First-principles data

1. Sb_2 cluster on the clean GaAs(110) surface, prior to any reaction with the substrate: r2SCAN+rVV10 (remark: this method missed its lab check) heaped or upright minus flat-lying energy difference 1.06 eV
2. zinc blende boron nitride, carbon substituting for boron, μ_tot(q = +1) = 0 μB, μ_tot(q = 0) = 1 μB: r2SCAN (remark: one charge is never the lowest (negative U); this method missed its lab check) (0/+) level relative to the valence band maximum 4.53 eV, (0/+) level's depth below the conduction band minimum 0.46 eV
3. wurtzite (B4) ZnO with a bare (10-10) surface, C atom (in C9H17N2Zr; bonded to H, 2 C and Zr; one of 5 alike) of the adsorbed product of the step ZrCp(NMe2)3 → Zr(C5H5)(NMe2)2* + NMe2*, adsorption density 0.75 nm⁻²: HSE06 ΔSCF on r2SCAN+rVV10 geometries (remark: its lab check passed, but had no case like this; the product may have lower forms) C 1s core ionization energy (relative to the vacuum level of the surface with no adsorbate, calibrated using one experimental peak) 290.60 eV
4. the reaction CH3CH2I* → CH2CH2I* + H* on Rh(111) precovered with 1.3 hfac per nm², 1.57 nm² cell, hfac: hexafluoroacetylacetonate: r2SCAN+rVV10//rev-vdW-DF2 (remark: the same calculation in rev-vdW-DF2 missed its lab check on clean surfaces' barriers; an adsorbed state may be short-lived; the slab's lower magnetic state isn't used; further bonds break past the saddle) reverse barrier height, E_b,rev, from products at infinite separation on the surface 0.66 eV
5. Si–O bond scission in Si(CH3)(OH)2-OH, a molecular model of low-k organosilicate glass, via acidic hydrolysis with H3O⁺ in water, 3 additional explicit H₂O, etchant at 1 mol L⁻¹, associative reaction path: r2SCAN-D4/SMD//B3LYP-D4 (remark: this method missed its lab check; the change with temperature is unreliable; probably too high, as the hydronium must stay beside the bond) log10 k (Eyring, per bond, k in s⁻¹, 80 °C, 1 M etchant) 0.1, log10 k (Eyring, per bond, k in s⁻¹, 160 °C, 1 M etchant) 0.6
6. amorphous indium gallium oxide with an atomic In:Ga ratio of 2:1, H atom (neighbours Ga at 1.58 Å (which has 3 O), In at 2.28 Å (5 O); nearest O at 2.49 and 2.68 Å) at interstitial H (charge -1; as H on metal; nearest metals Ga at 1.6 Å, In at 2.3 Å, In at 2.9 Å, In at 3.5 Å and In at 3.6 Å): LAK on r2SCAN geometries (remark: such values missed their lab check, which had only other elements; a learned potential made the glass; usually not the lowest form at this charge; includes a lasting rearrangement of the glass) NQCC C_Q for ²H 0.071 MHz, electric-field-gradient (EFG) asymmetry η 0.18
7. bare W(110), C atom (in C5H4; bonded to H and 2 C, and to W of the surface; one of 2 alike) of the adsorbed product of the step C5H5* → C5H4* + H* (earlier: Cp is adsorbed alone), coverage 0.88 per nm²: r2SCAN ΔSCF on r2SCAN+rVV10 geometries (remark: not checked against measurements; the product may have lower forms) core-level C 1s binding-energy shift (relative to C bonded to H and 2 C in gaseous CpH, C-C 1.35 to 1.46 Å, after adding the adsorbate-free surface's work function) -0.67 eV, initial-state part of the C 1s shift (relative to C bonded to H and 2 C in gaseous CpH, C-C 1.35 to 1.46 Å, after adding the adsorbate-free surface's work function) 2.40 eV, final-state (screening) part of the C 1s shift (relative to C bonded to H and 2 C in gaseous CpH, C-C 1.35 to 1.46 Å, after adding the adsorbate-free surface's work function) -3.07 eV
8. gaseous Mo2Cl10, from the crystal with space group P21/c, 4 formula units per primitive cell: rev-vdW-DF2 electric dipole moment 0.00 D, lowest harmonic wavenumber 39 1/cm, average molybdenum–chlorine bond length 2.356 Å
9. Ga_Al near the Al2O3/Al0.25Ga0.75N(0001) interface, Al2O3/Al0.25Ga0.75N interface #2 (N-polar, (000-1)), 1.2 Å on the amorphous Al2O3 side, bonded to 1N+4O: HISS (remark: one site in one model; shallow levels aren't counted) energetically favoured charge state with E_F at the top of the Al0.25Ga0.75N valence band 1 e, most stable defect charge when the Fermi energy is at the bottom of the Al0.25Ga0.75N conduction band 0.00 e
10. amorphous mixed oxide of indium, gallium and zinc in the atomic proportions 2:3:1, Ga atom (bonded to 4 O; 3.50 Å from the defect) at an O vacancy holding two H (charge +2; as one H on metal and a hydroxyl; the missing O was bonded to 1 In and 2 Ga; nearest metals Ga at 1.9 Å, In at 2.1 Å, Ga at 2.5 Å, In at 3.1 Å and Ga at 3.5 Å): LAK on r2SCAN geometries (remark: such values missed their lab check; a learned potential made the glass) NQCC C_Q for Ga-71 -17.5 MHz
11. rutile titanium dioxide (space group P42/mnm), iridium substituting for titanium, charge +2, spin 3/2, about D2h symmetry, nucleus: O with 1 Ir at 1.94 Å and 2 Ti at 2.01 to 2.02 Å, 1.94 Å from the atom with the most spin, mean of 2 alike: HSE06 p-orbital spin population in the atom's PAW sphere 0.071 electrons
12. amorphous mixed oxide of indium, gallium and zinc in the atomic proportions 3:1:1, O atom (bonded to 3 In and 1 Zn; 3.33 Å from the defect) at interstitial H (charge -1; as H on metal; nearest metals Zn at 1.6 Å, In at 1.9 Å, In at 3.0 Å, In at 3.4 Å and In at 3.5 Å): r2SCAN (remark: such values missed their lab check; a learned potential made the glass; usually not the lowest form at this charge) ¹⁷O quadrupolar coupling constant C_Q 2.57 MHz, electric-field-gradient (EFG) asymmetry η 0.43
13. threefold-coordinated As with a dangling bond (bonded to one Al, one Ga and one In) near the interface of Al2O3 on As-terminated (001) In0.5Ga0.5As, 1.1 Å into the In0.5Ga0.5As from interface 1, the upper As-terminated (001) face of In0.5Ga0.5As against Al2O3, total charge 0, reaction: As-H + H′2 → As-H′ + HH′: r2SCAN+rVV10 (remark: one path at one site in one model; an end point may not be fully relaxed; more than one step, with one saddle converged; the path dips below its end; not checked against measurements) activation energy for the reverse reaction, E_a,r 0.71 eV
14. reaction Ni(Me-amd)2* → Ni(Me-amd)* + Me-amd* on Al/Ni-terminated NiAl(110) precovered with 1.8 CH3CH(CH2)CH3 per nm², 1.64 nm² cell, Me-amd: N,N'-dimethylacetamidinate: r2SCAN+rVV10//rev-vdW-DF2 (remark: the same calculation in rev-vdW-DF2 missed its lab check on clean surfaces' barriers; it binds differently on the clean surface) transition-state energy relative to that on the clean surface, both referenced to the gas phase 0.53 eV
15. Si–O scission in SiO2 by F⁻(aq) with NH4⁺(aq) (cluster model: Si(OSiH3)(OH)2-OH), associative reaction path, 1 M etchant as a preformed complex, 3 added explicit waters: r2SCAN-D4/SMD//B3LYP-D4 (remark: this method missed its lab check; the change with temperature is unreliable) log10 of the Eyring rate constant per bond (s⁻¹) at 80 °C and 1 M preassociated etchant 3.9
16. Os2Al3 (space group I4/mmm), free-standing (001) nanofilm (thickness 2.83 nm), [110] transport at 300 K, 20 atomic layers, two Al-terminated surfaces with an as-cut outer Al–Os interlayer distance of 1.26 Å: RPBE on rescaled r2SCAN geometries (remark: not checked against measurements) ballistic conductance per unit width for a Fermi level shift of -0.2 eV 28.1 G₀/nm, ballistic conductance per unit width for a Fermi level shift of -0.1 eV 22.8 G₀/nm, ballistic conductance per unit width for a Fermi level shift of +0.1 eV 17.1 G₀/nm, ballistic conductance per unit width for a Fermi level shift of +0.2 eV 15.1 G₀/nm
17. α-cristobalite SiO2(101) with 4.9 single silanols per nm², etch step (*CH2)Si(CH3)3 + HCl(g) → *CH3 + SiCl(CH3)3(g) (HCl breaking the last Si-C back bond), 1.63 nm² cell: HSE06-D3(BJ)//r2SCAN+rVV10 with a CCSD(T) cluster correction (remark: not checked against measurements) binding energy of the reactant to the surface (negative if bound) -0.32 eV, overall reaction energy (isolated reactants to isolated products) -0.77 eV, ΔE_rxn from isolated reactants to adsorbed products (before desorption) -1.42 eV, energy required to desorb the volatile reaction product 0.65 eV
18. free-standing (001) slab of polar orthorhombic (Pca21) ZrO2 with 6 cation layers, polar c axis, 1×2 supercell, 2 OH⁻ adsorbed on the positive surface and as many H⁺ on the negative, 2 Ga substituting for Zr and 1 O vacancy, all per 53 Å² cell, dopants in the central layers: r2SCAN on r2SCAN+rVV10 geometries (remark: not checked against measurements; the doped film is only metastable; includes a rearrangement of a face) doping energy per Ga atom, β-Ga2O3 source and m-ZrO2 sink 0.715 eV per Ga
19. C-type yttrium oxide, calcium–zirconium complex (Ca_Y–Zr_Y), charge +1, spin 1/2, on the Y site with 6 O at a mean 2.28 Å and the Y site with 6 O at a mean 2.28 Å, about C1 symmetry, nucleus: O with 3 Y at 2.24 to 2.29 Å and 1 Ca at 2.35 Å, 2.95 Å from the atom with the most spin: DD-PBE0 on HSE06 geometries isotropic ¹⁷O hyperfine constant A_iso -2.64 MHz, A_dip(¹⁷O) (A∥ = A_iso + 2A_dip) -4.05 MHz, ¹⁷O quadrupole coupling constant 0.81 MHz, N↑ − N↓ in the atom's Voronoi cell 0.022 electrons
20. amorphous gallium zinc oxide with an atomic Ga:Zn ratio of 2:1, Ga atom (bonded to 4 O; 3.09 Å from the defect) at an O vacancy holding one H (charge -1; as H on metal; the missing O was bonded to 3 Ga; nearest metals Ga at 1.7 Å, Ga at 1.8 Å, Ga at 2.2 Å, Zn at 2.9 Å and Ga at 3.1 Å): HSE06 on r2SCAN geometries (remark: such values missed their lab check; a learned potential made the glass; metals trap two of the electrons) NQCC C_Q for Ga-71 -8.9 MHz
21. GaP (F-43m) with Al on 3.12% of the Ga sites (7.7×10²⁰ cm⁻³), periodic array of neutral dopants, at the undoped r2SCAN lattice, site symmetry -43m: r2SCAN (remark: not checked against measurements) average first-shell distance around aluminum 2.361 Å, displacement Δr of Al relative to the host lattice site 0.00 Å, avg. NN bond length of the replaced host atom (undoped) 2.361 Å
22. vapor-phase ligand metathesis of GaH(CH3)2 with SiH4 giving GaH2(CH3) and SiH3CH3: CCSD(T)//ωB97X-D3(BJ) (remark: not checked against measurements) molar reaction enthalpy Δ_rH at T = 298 K -3.0 kJ/mol
23. Ge(100)-(2×1), with one H on each dimer atom, after replacing 3.1 H per nm² by Cl, reaction H(surface) + 1/2 Cl2(g) → Cl(surface) + 1/2 H2(g), 1.28 nm² cell: RPBE//r2SCAN+rVV10 (remark: r2SCAN+rVV10 missed its lab check on metals) mean energy of reaction for building up this coverage from zero -1.43 eV
24. the gas-phase protolysis MoO2(acac)2 + HI → MoO2(acac)I + Hacac, Hacac: acetylacetone (enol), acac: acetylacetonate: transition-state theory with Eckart tunneling on r2SCAN-D4//ωB97X-D3(BJ) (remark: the same calculation in ωB97M-V missed its lab check on rates) log10(k_∞/cm³ molecule⁻¹ s⁻¹) at 100 °C -20.9, log10(k_∞/cm³ molecule⁻¹ s⁻¹) at 200 °C -19.5, log10(k_∞/cm³ molecule⁻¹ s⁻¹) at 300 °C -18.5, log10(k_∞/cm³ molecule⁻¹ s⁻¹) at 400 °C -17.9